DFT results

formula & case & theory & remark & E_ads (negative for stable adsorption) [eV] \\
\hline
NH3 on Si-CH3-terminated α-cristobalite SiO2(101) (4.9 Si-CH3 per nm²) & undissociated, 0.61 molecules/nm² & r2SCAN+rVV10 & not checked against measurements & -0.27 \\